Formula; Space group; Functional; Lowest Γ-point optical phonon frequency from a machine-learned potential (negative if imaginary) [cm⁻¹]; Maximum phonon frequency at Γ from a machine-learned interatomic potential (no NAC) [cm⁻¹]; Lowest vibrational wavenumber among modes that double the unit cell (machine-learned force field, negative when imaginary) [cm⁻¹]; Wavenumber of the largest imaginary mode from a machine-learned force field (written as negative, 0 if absent) [cm⁻¹]; Maximum phonon frequency (machine-learning potential) [cm⁻¹]; ⟨ωph⟩ (ML potential) [cm⁻¹]
Ag3Al5S9; P21; a learned potential, harmonic, on a structure that the potential relaxed and DFT didn't; 34; 554; 29; 0; 577; 250